Computed values

fluorite-type PtAl2 (space group Fm-3m), Si substituting for Al, 1 in 16 / r2SCAN (remark: doubtful: it includes the strain energy of another functional's geometry) / energy of substitution 0.5 eV
TaNb3C4 (space group P-6m2), neutral Nb vacancy (site 1 of 2), 32-atom cell / PBE (remark: doubtful: the average over energy may be far from the value at the Fermi level itself, and can even change the other way) / DOS near EF (about ±0.4 eV) 0.353 states/eV per atom
TaVSr2O6 (space group P4/mmm) / PBE / formation energy -2.9 eV per atom
ordered Cd0.5Zn0.5O (010) (space group Pmc21), 18.2 Å slab / PBE / E_vac − E_CBM 5.2 eV
ordered In0.5Ga0.5N, film with its surfaces parallel to the (010) planes, film thickness ~12 Å, plane indexed on the ordered lattice, Y replacing the outermost In atoms / PBEsol / E_vac − E_VBM 3.1 eV
Ga2AlN3 (100) (space group Imm2), 4.7 Å slab / PBE (remark: doubtful: it includes the strain energy of another functional's geometry) / E_surf 2.1 J m⁻²
SnHfS2Te2 (space group P3m1) / PBE+D3(BJ) / DOS near EF (about ±0.4 eV) 0.310 states/eV per atom
InGa2As3 (space group P3m1), (11-20) surface, 6.3 Å film / vdW-DF-cx / E_vac − E_CBM 4.5 eV
ordered W0.5Mo0.5N (space group P3m1), neutral V_{Mo}, supercell size: 36 atoms / PBEsol / DOS near EF (about ±0.4 eV) 0.541 states/eV per atom
InScO3 (0001) (space group R-3), 14.3 Å slab / PBEsol / E_vac − E_CBM 3.4 eV
PtSnS4 (space group Imma) / SevenNet-0 (machine-learned potential) / V/N 23 Å3/atom
TiHf2NbO8 (space group Pmmm), neutral O vacancy (next to 2 Hf and 1 Nb), 36-atom cell / LDA / DOS near EF (about ±0.4 eV) 0.265 states/eV per atom
Mn3As2 (space group C2/m), (010) surface, 6.9 Å film / PBEsol / nearest-neighbor distance averaged over all atoms 2.388 Å / separation of the film's two opposite outermost atomic planes 5.625 Å / closest atom–atom distance 2.355 Å
NbHf5C2N4 (space group P-3m1) / PBEsol / cell parameter a 3.188 Å / unit-cell parameter c 15.57 Å
CoPd2Ni (space group P-6m2) / PBE / V/N 13 Å3/atom
CdI2-type MgI2 / r2SCAN+D3(BJ) / cell parameter a 4.150 Å / unit-cell parameter c 6.899 Å [experimental value: a = 4.14 Å (CdI2 type)]